Simulation summary

1. wurtzite SiGe (P63mc), (11-20) surface, 3.9 Å film, hydrogen-capped: PBE excess energy per unit surface area vs. the bulk and free H$_2$ molecules 0.221 J m-2
2. diamond cubic silicon (001) surface, 5.4 Å thick hydrogen-passivated film: PBEsol excess energy per unit surface area vs. the bulk and free H$_2$ molecules 0.487 J m-2
3. 3C-silicon carbide (110) surface, 10.8 Å thick hydrogen-passivated film: PBE excess energy per unit surface area vs. the bulk and free H$_2$ molecules -0.093 J m-2
4. diamond-cubic germanium (111) surface, 6.7 Å thick hydrogen-passivated film: PBE excess energy per unit surface area vs. the bulk and free H$_2$ molecules 0.266 J m-2
5. diamond cubic tin (110) surface, 4.6 Å thick hydrogen-passivated film: PET-OMAD-S (machine-learned potential) excess energy per unit surface area vs. the bulk and free H$_2$ molecules 0.481 J m-2
6. SnSi$_2$Ge$_3$ (11-20) surface (P3m1), 8.1 Å thick hydrogen-passivated film: PBEsol excess energy per unit surface area vs. the bulk and free H$_2$ molecules 0.210 J m-2